Simulation summary

Calculations on an O atom (bonded to 3 In and 1 Ga; 2.39 Å from the defect) at interstitial H (charge -1; as H on metal; nearest metals In at 1.8 Å, In at 2.0 Å, In at 2.1 Å, Ga at 3.2 Å and In at 3.5 Å) in amorphous In-Ga-O with In:Ga = 2:1 with HSE06 on r²SCAN geometries (remark: such values missed their lab check; a learned potential made the glass; usually not the lowest form at this charge) yield a C_Q (e²qQ/h) of ¹⁷O of -2.61 MHz.
Calculations on the O atom (of those within 4 Å) whose 1s level changes most at an O vacancy holding one H (charge -1; with two electrons trapped on metals) in amorphous phase of In-Ga-Zn-O with 5:1:6 cation stoichiometry with LAK ΔSCF on r²SCAN geometries (remark: not checked against measurements; a learned potential made the glass; most sites may ionize in a larger cell; some sites aren't minima in HSE06; some sites include a lasting rearrangement of the glass; most sites are probably less stable than at charge +1) yield a 1σ spread of the O 1s core-level binding-energy shift over 28 sites of 0.56 eV.
Calculations on the reaction Sn* + 4 F* + 2 Si(CH3)3(OCH3)(g) → Sn vacancy + SnF2(OCH3)2(g) + 2 SiF(CH3)3(g) at a top Sn atom (originally bonded to 5 O and 1 F) on fluorinated rutile SnO2(110), with 9.3 F per nm² (1.29 nm² cell) with r²SCAN+rVV10 (remark: this method missed its lab check on which materials etch; sensitive to the slab's thickness) yield an overall reaction energy per removed atom of 5.36 eV.
With ωB97M-V//ωB97X-D3(BJ), we obtain for the protolytic elimination of C2H6 from Ga(C2H5)2F + HF to form Ga(C2H5)F2 in the gas phase an Eckart-barrier tunneling enhancement factor at the highest saddle point at 100 °C of 1.9, an Eckart-barrier tunneling enhancement factor at the highest saddle point at 200 °C of 1.5, an Eckart-barrier tunneling enhancement factor at the highest saddle point at 300 °C of 1.3 and an Eckart-barrier tunneling enhancement factor at the highest saddle point at 400 °C of 1.2.
With harmonic transition-state theory on r²SCAN+rVV10//rev-vdW-DF2, we obtain for the reaction Ni(CH2CHCH2)(Cp)* → Ni(CH2CCH2)(Cp)* + H* on Ni-terminated δ-Ni2Si(100) (axes b < a < c) precovered with 22.9 Ni per nm² (lateral cell area: 1.05 nm²) (remark: the same calculation in rev-vdW-DF2 missed its lab check on clean surfaces' barriers; may include the slab's own magnetism; an adsorbate's ring lies on the surface, and has nearly left its metal; an adsorbed state may be short-lived; the program warned about an electronic state; may be too fast, as any rise to the separated fragments isn't counted) a lg(k_fwd/s⁻¹) at 200 °C of 3.1, a lg(k_fwd/s⁻¹) at 300 °C of 4.9 and a lg(k_fwd/s⁻¹) at 400 °C of 6.1.
Calculations on Tc on In's site in zinc-blende InP (space group F-43m) (net spin 2 μB at charge +2 and 1 μB at charge +1) with r2SCAN (remark: one charge would lose its carrier to a band; from an extrapolated curve; such barriers missed their lab check, and real ones can be far lower) yield an electron capture barrier Eb (classical, CCD, initial charge state q = +2) of 2.15 eV.
Calculations on H interstitial in amorphous Ga-Zn-O (Ga:Zn = 1:1) (number of atoms: 162, sample index: 7) with HSE06 (relaxed in HSE06) + transition-state theory with r²SCAN prefactors (remark: a learned potential made the glass; the activation energy is too high, to judge by measurements) yield an activation energy for defect diffusion (charge +1, 100–400 °C) of 1.13 eV and a log₁₀(D₀ / cm² s⁻¹) for charge state +1, 100–400 °C of -2.1.
With RPBE//rev-vdW-DF2, we obtain for the reaction C2H2* → 2 CH* on Al-terminated D023-ZrAl3(110) (remark: not checked against measurements) a reaction energy with each species adsorbed separately of 0.18 eV.
Calculations on an O self-interstitial complexed with Ti at the Zr position (O(i)–Ti(Zr)) in monoclinic zirconium oxide (net charge +2 e) with r2SCAN yield a Bader charge of one O atom 1.1 Å from the defect center of -0.14 e, a Bader charge of one O atom 1.4 Å from the defect center of -0.68 e, a Bader charge of one O atom 1.5 Å from the defect center of -0.66 e, a Bader charge of one O atom 2.1 Å from the defect center of -1.29 e, a Bader charge of one O atom 2.3 Å from the defect center of -1.32 e and a Bader charge of one O atom 2.4 Å from the defect center of -1.25 e.
Calculations on the reaction Ni(dmap)2* → Ni(dmap)* + dmap* on Ni/Si-terminated NiSi(111) precovered with 3.9 CH3 per nm² (1.54 nm² cell, dmap: 1-dimethylamino-2-propoxide) with rev-vdW-DF2 (remark: the barrier may be far too high, as the path may not begin at the reactant's lowest pose; the saddle has no imaginary mode on a rigid slab; the layer rearranges into a higher form than its reference, and a lower one may exist; DFT didn't follow the whole path) yield a nickel-oxygen distance in the activated complex (bond being broken) of 2.56 Å, a Q_ads^TS (Bader, net) of -1.54 e and a ΔZPE‡ (forward) of 0.02 eV.
Calculations on a C atom (bonded to H and 2 C, and to Mo of the surface; C-C 1.47 Å, C-surface Mo 2.25 Å; one of 2 alike) of intact adsorbed (benzene)(1,3-cyclohexadiene)ruthenium on bare Mo(110) surface (adsorption density 0.89 nm⁻²) with r²SCAN ΔSCF on r²SCAN+rVV10 geometries (remark: its lab check passed, but had no case like this; partly dissociated, with a bond stretched by over 18%) yield a C 1s BE (vs. EF, one-point calibration to experiment) of 283.77 eV.
Calculations on an In atom (bonded to 5 O; 3.31 Å from the defect) at an O vacancy with one H 2.5 Å away (charge -1; as H on metal; the missing O was bonded to 1 In and 2 Zn; the metals nearest to the vacant site are Zn at 1.2 Å, In at 1.9 Å, Zn at 2.8 Å, Ga at 3.1 Å and Ga at 3.4 Å) in amorphous InGaZnO4 with a low mass density of 5.24 g cm⁻³ with r2SCAN (remark: such values missed their lab check, which had only other elements; a learned potential made the glass; metals trap two of the electrons, and in HSE06 such forms are almost never as stable as charge +1) yield a ¹¹⁵In quadrupole coupling C_Q (eQV_zz/h) of 41 MHz and an EFG asymmetry parameter η of 0.51.
With r²SCAN+rVV10, we obtain for the reaction Ti-O + H2 → Ti-H + H-O of one molecule with one Ti-O bond in a-SrTiO3 (at one 1.8 Å bond picked as typical, with the attacked Ti bonded to 4 O, and the leaving O to 1 Ti and 4 Sr at angles of 83°, 86°, 106° and 120° to the bond, before the molecule comes) (remark: a learned potential made the glass) a Bader charge on the attacked Ti atom of 2.15 e and an atoms-in-molecules (AIM) net charge of the leaving oxygen of -1.31 e.
With r²SCAN on HSE06 geometries, we obtain for a B vacancy complexed with O at the N position (V(B)–O(N)) in zinc-blende boron nitride (Q = -1, S = 1/2, point group ~Cs) a total boron spin population of -0.02 electrons, a total nitrogen spin population of 1.02 electrons and a total oxygen spin population of 0.00 electrons.
Calculations on an ordered monolayer of the sulfonic acid C4H10O3S (R-SO3H → RSO3* + ½ H2, R = butyl) on clean rhodium (111) surface (4.6 molecules/nm², 2 per cell) with BEEF-vdW on rev-vdW-DF2 geometries (remark: not checked against measurements) yield a reaction energy per molecule relative to the uncoated surface and gas-phase molecules (negative = favorable) of -0.85 eV and a φ (uncoated substrate) of 5.36 eV.
Calculations on an O atom (bonded to 1 In and 3 Zn; 3.81 Å from the defect) at two interstitial H from a split H2 (charge 0; as one H on metal and a hydroxyl; the metals nearest to either H are In at 1.9 Å, Zn at 2.4 Å, Zn at 2.4 Å, Zn at 2.5 Å and Zn at 2.5 Å) in amorphous In-Ga-Zn oxide (In:Ga:Zn = 2:1:2) with r2SCAN (remark: not checked against measurements; a learned potential made the glass; with the core hole its sign may differ) yield an O 1s binding energy shift without final-state effects, relative to the O average in the defect-free film of 0.04 eV and an initial-state ΔBE(O 1s) vs. the same atom without the defect of 0.04 eV.